Computed values

[r2SCAN shifted to the HSE06 gap] hexagonal NiAlAm₃S₇ (nickel aluminum americium sulfide) (P6₃): refractive index extrapolated to infinite wavelength = 3.58, ε∞ = 12.8, n at 589 nm = 1.67, optical birefringence (λ → ∞) = 0.258, Δn(589 nm) = 0.230, direct-transition absorption onset at α = 1 × 10⁴ cm⁻¹ = 1.44 eV
[r2SCAN shifted to the HSE06 gap] TbAgSe2 (I41md): refractive index extrapolated to infinite wavelength = 2.75, ε∞ = 7.56, n at 589 nm = 3.05, optical birefringence (λ → ∞) = 0.114, Δn(589 nm) = 0.155, direct-transition absorption onset at α = 1 × 10⁴ cm⁻¹ = 2.57 eV
[r2SCAN shifted to the HSE06 gap] orthorhombic Ag₈GeS₆ (Pmn2₁): refractive index extrapolated to infinite wavelength = 2.77, ε∞ = 7.70, n at 589 nm = 2.91, optical birefringence (λ → ∞) = 0.011, Δn(589 nm) = 0.075, direct-transition absorption onset at α = 1 × 10⁴ cm⁻¹ = 1.26 eV
[r2SCAN shifted to the HSE06 gap] triclinic Rb₄PbO₄ (rubidium lead oxide) (P1̄): refractive index extrapolated to infinite wavelength = 1.76, ε∞ = 3.11, n at 589 nm = 1.83, optical birefringence (λ → ∞) = 0.044, Δn(589 nm) = 0.048, Abbe number = 14
[r2SCAN shifted to the HSE06 gap] orthorhombic AgCu₂F₅ (silver copper fluoride) (Cmcm): refractive index extrapolated to infinite wavelength = 1.70, ε∞ = 2.90, n at 589 nm = 1.75, optical birefringence (λ → ∞) = 0.196, Δn(589 nm) = 0.241, Abbe number = 17
[r2SCAN+U shifted to the HSE06 gap] monoclinic SrCoSbO₅ (C2/c): refractive index extrapolated to infinite wavelength = 1.95, ε∞ = 3.81, n at 589 nm = 2.02, optical birefringence (λ → ∞) = 0.108, Δn(589 nm) = 0.127, Abbe number = 17
[r2SCAN+rVV10 shifted to the HSE06 gap] SmHIBr (R3m): refractive index extrapolated to infinite wavelength = 2.21, ε∞ = 4.87, n at 589 nm = 2.29, optical birefringence (λ → ∞) = 0.058, Δn(589 nm) = 0.075, Abbe number = 19
[r2SCAN+rVV10 shifted to the HSE06 gap] rhombohedral RbNa₂TlBr₆ (rubidium sodium thallium bromide) (R3): refractive index extrapolated to infinite wavelength = 1.88, ε∞ = 3.52, n at 589 nm = 2.00, optical birefringence (λ → ∞) = 0.003, Δn(589 nm) = 0.001, direct-transition absorption onset at α = 1 × 10⁴ cm⁻¹ = 2.71 eV
[r2SCAN+rVV10 shifted to the HSE06 gap] monoclinic C₇H₆O₄S (P2₁/c): refractive index extrapolated to infinite wavelength = 1.81, ε∞ = 3.29, n at 589 nm = 1.88, optical birefringence (λ → ∞) = 0.460, Δn(589 nm) = 0.546, Abbe number = 15
[r2SCAN shifted to the HSE06 gap] orthorhombic NaBi₃O₄I₂ (Amm2): refractive index extrapolated to infinite wavelength = 2.39, ε∞ = 5.70, n at 589 nm = 2.53, optical birefringence (λ → ∞) = 0.144, Δn(589 nm) = 0.181, Abbe number = 12
[r2SCAN shifted to the HSE06 gap] Al2O3 (Pna21): refractive index extrapolated to infinite wavelength = 1.70, ε∞ = 2.88, n at 589 nm = 1.71, optical birefringence (λ → ∞) = 0.012, Δn(589 nm) = 0.012, Abbe number = 85 [experimental value: Al2O3 (phase not stated): refractive index = 1.77 (at 589 nm), electronic permittivity = 3.1, size of the birefringence = 0.008]
[r2SCAN+rVV10 shifted to the HSE06 gap] triclinic C₁₀H₁₃NaO₉ (P1̄): refractive index extrapolated to infinite wavelength = 1.60, ε∞ = 2.55, n at 589 nm = 1.61, optical birefringence (λ → ∞) = 0.198, Δn(589 nm) = 0.209, Abbe number = 58